{"compound": "CaAu2F8", "space_group": "Pnnm", "method": "DFT-r2SCAN", "hole mass (along c) [m_e]": 6.6, "hole mass (along b) [m_e]": 17, "hole mass (along a) [m_e]": 30}